First-principles data

r2SCAN+rVV10 gives a BaTiO₃-based perovskite alloy with 2 Bi on the Ba sublattice and 2 Sc on the Ti sublattice per 8 formula units (one quasi-random cell, stress-free) (remark: not checked against measurements) a ΔEf w.r.t. 0.75 BaTiO₃ + 0.25 BiScO₃ (both perovskite) of 30.5 meV per formula unit.